Computed values

HSEsol gives triclinic Cr₄Ti₅GeO₁₈ (space group P1) a volume of 9.8 A^3/atom.

r2SCAN+rVV10 gives triclinic ThGe₄S₆ (space group P1̄) a volume of 25.2 A^3/atom.